Task: estimate the r2SCAN meta-GGA result for Zn migration by the interstitial mechanism in MoSi2 (I4/mmm) (remark: not checked against measurements; may not be converged with the cell's size).
Answer: transition-state solution energy of Zn, highest saddle, vs. elemental bulk Zn 7.06 eV